Simulation summary

[optB88-vdW] SiHMe3 adsorbed on bare C54-TiSi2(001), coverage 0.64 per nm², intact (remark: the thin slab distorts; the surface is metastable, as it has a lower form; at best metastable, as a reacted form is lower in r2SCAN+rVV10): shortest adsorbate–surface H–Ti distance = 1.94 angstrom